Calculated properties

orthorhombic V$_2$TaO$_6$ (Amm2) | r2SCAN+U | max. phonon frequency: 825 cm⁻¹ | average phonon frequency ⟨ω⟩: 382 cm⁻¹ | Debye temperature from the mean phonon frequency: 732 K | largest frequency gap in the phonon band structure: 89 cm⁻¹ | zero-point energy: 71.0 meV/atom | constant-volume specific heat capacity at 298 K: 0.441 J/g·K
monoclinic TiMnLa$_2$S$_6$ (P2$_1$/c) | DFT (r2SCAN) | max. phonon frequency: 362 cm⁻¹ | maximum longitudinal phonon frequency at the Gamma point: 362 cm⁻¹ | average phonon frequency ⟨ω⟩: 186 cm⁻¹ | Debye temperature from the mean phonon frequency: 356 K | largest frequency gap in the phonon band structure: 0 cm⁻¹ | zero-point energy: 34.5 meV/atom